DFT results

Task: estimate the r2SCAN+rVV10 result for tetragonal (P42/nmc) Hf0.5Zr0.5O2 with La on 6.25% of the cation sites, Ce on 3.12% of the cation sites and compensating vacancies on 1.56% of the O sites (stress-free, one quasi-random Zr15Hf14La2CeO63 cell).
Answer: mean Zr charge state from Bader partitioning, positive for electron loss 2.69 e